{"compound": "ordered W₀.₅Mo₀.₅STe", "space_group": "Cm, No. 8", "method": "PBE+D3(BJ)", "remark": "doubtful", "electron effective mass [electron masses]": 0.48}
{"compound": "Al2TaNbO8", "space_group": "Cm", "method": "PBE", "remark": "doubtful", "electron effective mass [electron masses]": 2.83}
{"compound": "In₂AlPAs₂", "space_group": "Cm, No. 8", "method": "PBE", "electron effective mass [electron masses]": 0.04}
{"compound": "Mo₃S₄SeTe", "space_group": "Cm, No. 8", "system": "nanosheet, 3 monolayers", "method": "r2SCAN+D3(BJ)", "electron effective mass [electron masses]": 0.52}
{"compound": "GeBi₂Se₂Te₂", "space_group": "R3m, No. 160", "method": "r2SCAN+rVV10", "remark": "doubtful: the gap is so narrow that the bands may be inverted", "electron effective mass [electron masses]": 0.24}
{"compound": "GeBiSbTe₄", "space_group": "R3m, No. 160", "method": "GLLB-SC", "electron effective mass [electron masses]": 0.14}
{"compound": "ordered ZnTe₀.₂₅S₀.₂₅Se₀.₅", "space_group": "Cm, No. 8", "method": "r²SCAN", "electron effective mass [electron masses]": 0.15}
{"compound": "WSSe", "space_group": "P-3m1", "system": "sheet, 4 layers", "method": "LDA", "electron effective mass [electron masses]": 0.56}
{"compound": "SnSi₂C₃", "space_group": "Imm2, No. 44", "method": "rSCAN", "electron effective mass [electron masses]": 0.29}
{"compound": "PbCaZrTiO6", "space_group": "I-4", "method": "PBE", "remark": "doubtful", "electron effective mass [electron masses]": 1.02}
{"compound": "ZrSiN₂O", "space_group": "Cm, No. 8", "method": "PBEsol", "electron effective mass [electron masses]": 1.17}
{"compound": "Ge₂BiSbS₅", "space_group": "Cm, No. 8", "method": "r²SCAN", "electron effective mass [electron masses]": 0.20}
{"compound": "KTlTiF₆", "space_group": "P3m1, No. 156", "method": "r²SCAN", "remark": "doubtful", "electron effective mass [electron masses]": 8.69}
{"compound": "W₃S₅Se", "space_group": "Cm, No. 8", "system": "nanosheet, 1-layer", "method": "PBE", "electron effective mass [electron masses]": 0.31}
{"compound": "Sn₃S₄Se₂", "space_group": "Cm, No. 8", "method": "PBE+D3(BJ)", "remark": "doubtful", "electron effective mass [electron masses]": 0.33}
{"compound": "ordered RbCd₀.₅Hg₀.₅F₃", "space_group": "Fm-3m, No. 225", "method": "PBEsol", "electron effective mass [electron masses]": 0.40}